First-principles data

[r2SCAN] an O vacancy near the interface of Al2O3 on Al0.25Ga0.75N(0001), 2.7 Å into the amorphous Al2O3 from interface 1, the Ga face, (0001), of Al0.25Ga0.75N against Al2O3, at a site bonded to 4 Al (remark: one site in one model; includes a wider rearrangement of the stack; not converged with the cell's size; a lower structure may be missing; the same calculation in HSE06 missed its lab check): transition level above valence band of Al0.25Ga0.75N (+2/0) = 2.88 eV
[TASK] interstitial H near the interface of Si₃N₄ with Al₀.₂₅Ga₀.₇₅N of either polarity, 5.8 Å inside Al₀.₂₅Ga₀.₇₅N from interface 2, where its N face (0001̄) meets Si₃N₄, charge +1 geometry bonded to 1 N, charge -1 geometry bonded to 3 Al (remark: one site in one model; a metastable level in HSE06; the H stays a proton, with its electrons on the stack's own atoms; its depth differs with its charge; the same calculation in HSE06 missed its lab check): transition level above valence band of Al0.25Ga0.75N (0/-1) = 1.19 eV